Simulation summary

Al<sub>3</sub>In<sub>2</sub>GaSe<sub>6</sub>, two-dimensional crystal | HSE03 | calculated E<sub>g</sub> 2.67 eV
ScNbIr6B (F-43m), Sn substituting for Nb, 1 in 4 | DFT-PBE | mean density of states in a window of roughly ±0.4 eV centred on E<sub>F</sub> 0.384 states/eV per atom
CaCd<sub>2</sub>C<sub>3</sub>N<sub>6</sub>(0 1 0) surface (#12), thickness t = 16.0 Å | DFT-PBEsol | valence band maximum below the vacuum level 5.29 eV
TiCo<sub>2</sub>Hg (#225) | DFT-PBE | heat of formation -0.01 eV/atom
ordered SnSe<sub>0.5</sub>Te<sub>0.5</sub> (#12) | DFT-PBEsol | heat of formation -0.35 eV/atom
YSc2N3 (Immm) | MACE-MPA-0+D3(BJ) (machine-learned potential) | bulk modulus B 185 GPa
ilmenite-type LiNbO3 (R-3), neutral Nb vacancy, 40-atom cell | DFT-PBE | average nearest-neighbor outward relaxation at the defect site 0.496 Å | max. displacement of host atoms 0.536 Å
Bi<sub>4</sub>PO<sub>4</sub>Cl(0 1 0) surface (#12), thickness t = 3.8 Å | vdW-DF-C09 | conduction band minimum below the vacuum level 3.35 eV
BiGaTe<sub>3</sub> (#12) | PBEsol+D3 | calculated E<sub>g</sub> 0.00 eV
ordered Sb<sub>2</sub>Se<sub>0.5</sub>Te<sub>2.5</sub>, neutral Te-site vacancy (V<sub>Te</sub>) (site 2 of 3) in a sheet, 20-atom supercell | DFT-PBE | distance between the outermost atomic planes 7.365 Å | average nearest-neighbor outward relaxation at the defect site -0.063 Å | max. displacement of host atoms 0.225 Å
Mn<sub>2</sub>BiAs(11-20) surface (#187), thickness t = 5.7 Å | DFT-PBEsol | workfunction 4.40 eV
1T-HfSe2 (P-3m1) | PBE+D3(BJ) | V/N 24.2 A^3/atom
monoclinic LaScTa₂O₈ (C2, #5) | DFT (LDA) | ρ 7.856 g/cm^3 | mean nearest-neighbour (NN) spacing 1.957 Å | lattice constant a 6.872 Å | unit-cell parameter b 10.79 Å | c-axis lattice parameter 4.987 Å | conventional-cell β 129.6 degrees
KO3Br (R3m), (11-20) surface, 11.8 Å film | PBEsol+D3 | conduction band minimum below the vacuum level 2.41 eV
CoNiB<sub>2</sub>(1 0 0) surface (#12), thickness t = 10.8 Å | PW91 | calculated E<sub>g</sub> 0.00 eV
NbSiP (#129) | DFT-PBEsol | lattice constant a 3.399 Å | c-axis lattice parameter 7.716 Å